Calculated properties

1. calcite-type FeBO3, manganese substitutional on iron (Mn_Fe), 1 out of 8: AM05 net spin moment of the cell 1 μB, largest spin moment on one atom 3.796 μB
2. Ta5RhPt4 (P4/mmm), (101) surface, 11.1 Å film: DFT-PBEsol density of states within about 0.2 eV of the Fermi level 0.845 states/eV per atom
3. tetragonal Co2Ni3Cu2 (I4mm): PET-OMat-S (machine-learned potential) formation energy 0.02 eV per atom
4. Sr2Sc2Ag2Te3Se3 (Amm2): AM05 calculated band gap 0.48 eV
5. cubic YIn7 (Fm-3m), thallium substitutional on indium (Tl_In) (next to 10 In and 2 Y), 1 out of 28: DFT-r2SCAN lattice constant a 9.377 Å, mean distance from the doped site to its 12 nearest neighbours 3.339 Å, change in volume per atom 0.361 %
6. monoclinic Y7Ga3N2 (P2/m): DFT-PBEsol density of states within about 0.4 eV of the Fermi level 0.473 states/eV per atom
7. AlB2-type MgB2 (P6/mmm), phosphorus substitutional on boron (P_B), 1 out of 48: DFT-PBEsol substitution energy -0.44 eV
8. (100)-oriented orthorhombic CsBi2F7 surface (Cmmm), 3.6 Å slab: DFT-HSE06 surface energy 0.23 J/m²